DFT-HSE06 run on Ca2IrPdN (P4/mmm) finished: theoretical band gap with spin-orbit coupling = 0.00 eV
DFT-r2SCAN run on BaMg5Ga2 (Immm) finished: nearest neighbours (Mg–Ga) = 2.73 Å, nearest neighbours (Ba–Ga) = 3.52 Å